Simulation summary

compound & symmetry & experiment & theory & rigidity modulus [GPa] & Young's modulus [GPa] & Poisson's ratio σ & density [g/cm³] & bulk modulus −V(∂P/∂V) [GPa] & universal anisotropic index \\
\hline
ZrRu6P4 & P-6m2 & - & DFT (r2SCAN) & 107 & 282 & 0.32 & 9.08 & 263 & 0.19 \\
NbVO4 & I41md & - & r2SCAN+U & 98.3 & 257 & 0.31 & 5.19 & 221 & 1.4 \\
SrSc2O4 & Fd-3m & SrSc2O4 (Pnma): density = 4.59 g/cm³ & DFT (r2SCAN) & 40.1 & 110 & 0.37 & 4.05 & 138 & 2.2 \\
TaNbMoFe & F-43m & - & DFT (r2SCAN) & 93.9 & 244 & 0.30 & 11.4 & 203 & 0.24 \\